When a ScSb(100)/MnS(100) stack is calculated with r2SCAN+rVV10 with HSE06 band edges (remark: this method failed a lab check: a barrier's change between two metals on one substrate), the n-type barrier height is 1.54 eV and the p-type barrier height is 1.28 eV.

Experiment gives Cu on ZrO2 a Schottky barrier for electrons of 3.25 eV (ALD film on (100) Si, internal photoemission). When ZrO$_2$(100) (polar orthorhombic hafnia type) with a Cu(111) overlayer is calculated with r2SCAN+rVV10 with HSE06 band edges, the n-type barrier height is 1.36 eV.

When a ThNi$_2$(10-11)/hexagonal GaN(10-10) stack is calculated with r2SCAN+rVV10 with HSE06 band edges (remark: this method failed a lab check: a barrier's change between two metals on one substrate), the n-type barrier height is 1.07 eV and the p-type barrier height is 2.13 eV.

We ran r2SCAN+rVV10 with HSE06 band edges on I4/m Nb4N5(001) on P63mc AlN(10-10) (remark: this method failed a lab check: a barrier's change between two metals on one substrate) and found that its n-type barrier height is 2.58 eV and its p-type barrier height is 3.06 eV.

We ran r2SCAN with HSE06 band edges on C$_{49}$-TiSi$_2$ on Si(111), with As segregated at the interface (remark: this method failed its lab check) and found that its n-type barrier height is 0.46 eV and its p-type barrier height is 0.66 eV.

When a rock-salt NbN(100)/TeO$_2$(101) stack is calculated with r2SCAN+rVV10 with HSE06 band edges (remark: this method failed a lab check: a barrier's change between two metals on one substrate), the n-type barrier height is 1.20 eV and the p-type barrier height is 2.92 eV.

When VN on InP(001) is calculated with r2SCAN with HSE06 band edges (remark: this method failed a lab check: a barrier's change between two contacts on one III–V crystal; this method failed a lab check: a barrier's change between two nitrides or other such compounds on Si or Ge), the n-type barrier height is 0.16 eV and the p-type barrier height is 1.18 eV.

When Mg2La on β-Ga2O3(100) is calculated with r2SCAN with HSE06 band edges (remark: this method failed its lab check), the n-type barrier height is 0.20 eV and the p-type barrier height is 3.99 eV.

When TaB$_2$ on β-Ga$_2$O$_3$(100) is calculated with r2SCAN with HSE06 band edges (remark: this method failed its lab check), the n-type barrier height is 0.33 eV and the p-type barrier height is 3.86 eV.

When ZrNi$_2$Ga on 4H-SiC(0001) is calculated with r2SCAN with HSE06 band edges (remark: this method failed its lab check), the n-type barrier height is 1.08 eV and the p-type barrier height is 2.05 eV.

We ran r2SCAN+rVV10 with HSE06 band edges on Pb(111) on C(111) (diamond structure) and found that its n-type barrier height is 3.80 eV.

We ran r2SCAN+rVV10 with HSE06 band edges on P-3m1 HfTe2(0001) on R-3m NaN3(01-12) (remark: this method failed a lab check: a barrier's change between two metals on one substrate) and found that its n-type barrier height is 4.31 eV and its p-type barrier height is 0.93 eV.

We ran r2SCAN with HSE06 band edges on Nb2Se on InGaAs2(110) (remark: this method failed its lab check) and found that its n-type barrier height is 0.02 eV and its p-type barrier height is 0.50 eV.

When HfZn$_2$ on Si(110) is calculated with r2SCAN with HSE06 band edges (remark: this method failed its lab check), the n-type barrier height is 0.34 eV and the p-type barrier height is 0.78 eV.

We ran r2SCAN+rVV10 with HSE06 band edges on rock salt-structured KCl(110) with a Co(0001) overlayer and found that its n-type barrier height is 2.48 eV.

We ran r2SCAN with HSE06 band edges on HfCo$_2$ on ZnO(10-10) (remark: this method failed its lab check) and found that its n-type barrier height is -0.26 eV and its p-type barrier height is 2.76 eV.

We ran r2SCAN with hybrid band edges on Ca$_{0.6}$La$_{0.4}$O$_{1.2}$ on a 4H-SiC substrate (remark: a learned potential made the glass; this method failed a lab check: barrier for electrons) and found that its barrier height for electrons going from 4H-SiC to Ca$_{0.6}$La$_{0.4}$O$_{1.2}$ is -0.536 eV.

When PtGe on ZnTe(001) is calculated with r2SCAN with HSE06 band edges (remark: this method failed a lab check: a barrier's change between two contacts on one III–V crystal; this method failed a lab check: a barrier's change between two nitrides or other such compounds on Si or Ge), the n-type barrier height is 1.20 eV and the p-type barrier height is 0.76 eV.

When Be$_{0.8}$Al$_{0.2}$O$_{1.1}$ on a MoS$_2$ monolayer substrate is calculated with r2SCAN with hybrid band edges (remark: a learned potential made the glass; this method failed its lab check), the barrier height for electrons going from MoS$_2$ to Be$_{0.8}$Al$_{0.2}$O$_{1.1}$ is 3.667 eV and the barrier height for holes going from MoS$_2$ to Be$_{0.8}$Al$_{0.2}$O$_{1.1}$ is 2.246 eV.

When NbNi3 on 6H-SiC(000-1) is calculated with r2SCAN with HSE06 band edges (remark: this method failed its lab check), the n-type barrier height is 1.09 eV and the p-type barrier height is 1.82 eV.

When Ti2AlN on ZnO(0001) is calculated with r2SCAN with HSE06 band edges (remark: this method failed its lab check), the n-type barrier height is -1.68 eV and the p-type barrier height is 4.18 eV.

When VZn3 on 6H-SiC(0001) is calculated with r2SCAN with HSE06 band edges (remark: this method failed its lab check), the n-type barrier height is 1.04 eV and the p-type barrier height is 1.87 eV.

We ran r2SCAN+rVV10 with HSE06 band edges on a ZrC(100)/Y$_2$MoO$_6$(110) stack (remark: this method failed a lab check: a barrier's change between two metals on one substrate) and found that its n-type barrier height is 0.79 eV and its p-type barrier height is 2.54 eV.

When NbB$_2$ on CdS(0001) is calculated with r2SCAN with HSE06 band edges (remark: this method failed a lab check: a barrier's change between two contacts on one III–V crystal; this method failed a lab check: a barrier's change between two nitrides or other such compounds on Si or Ge), the n-type barrier height is -0.09 eV and the p-type barrier height is 2.26 eV.

We ran r2SCAN with HSE06 band edges on NiSi$_2$ on InAlP$_2$(001) (remark: this method failed a lab check: a barrier's change between two contacts on one III–V crystal; this method failed a lab check: a barrier's change between two nitrides or other such compounds on Si or Ge) and found that its n-type barrier height is 1.18 eV and its p-type barrier height is 1.05 eV.

When TiNiGa on β-Ga$_2$O$_3$(010) is calculated with r2SCAN with HSE06 band edges (remark: this method failed its lab check), the n-type barrier height is 0.03 eV and the p-type barrier height is 4.15 eV.

We ran r2SCAN with hybrid band edges, after melting in r2SCAN on Si$_2$Y$_2$O$_7$ on an InP substrate (remark: this method failed its lab check) and found that its barrier height for electrons going from InP to Si$_2$Y$_2$O$_7$ is 2.939 eV and its barrier height for holes going from InP to Si$_2$Y$_2$O$_7$ is 3.028 eV.

When Al$_{0.7}$Y$_{0.3}$O$_{1.5}$ on a GaN substrate is calculated with r2SCAN with hybrid band edges (remark: a learned potential made the glass; this method failed a lab check: barrier for electrons), the barrier height for electrons going from GaN to Al$_{0.7}$Y$_{0.3}$O$_{1.5}$ is 2.044 eV.

When VGe$_2$ on InGaP$_2$(110) is calculated with r2SCAN with HSE06 band edges (remark: this method failed its lab check), the n-type barrier height is 0.82 eV and the p-type barrier height is 0.92 eV.

We ran r2SCAN with HSE06 band edges on VNi$_3$ on β-Ga$_2$O$_3$(001) (remark: this method failed its lab check) and found that its n-type barrier height is 0.19 eV and its p-type barrier height is 4.00 eV.

When a Ni$_2$Si(101)/GaP(110) stack is calculated with r2SCAN+rVV10 with HSE06 band edges (remark: this method failed a lab check: a barrier's change between two metals on one substrate), the n-type barrier height is 1.21 eV and the p-type barrier height is 1.00 eV.

When RhBi on 6H-SiC(000-1) is calculated with r2SCAN with HSE06 band edges (remark: this method failed its lab check), the n-type barrier height is 1.13 eV and the p-type barrier height is 1.77 eV.